Simulation summary

With WC, we obtain for a vanadium-on-titanium substitution (site 2 of 2) in NbTi<sub>3</sub>O<sub>8</sub> (space group #65) (substituted fraction x = 1/6) a N(E) within ~0.4 eV of E<sub>F</sub> of 0.375 states/eV per atom, a spin polarization near the Fermi level of 31.48 %, a net magnetic moment of the simulation cell (spin only) of 2.812 μ_B and a largest local magnetic moment (spin contribution) of 1.540 μ_B.